Computed values

Crystal, Symmetry, Case, Theory, Hole mass (harmonic mean over directions) [m_e]
orthorhombic niobia, Pmmn, biaxially strained by +2.25% in the (010) plane, r²SCAN+rVV10, 2.125
Ag3AsS3, R3c, -, GGA-PBE, 0.647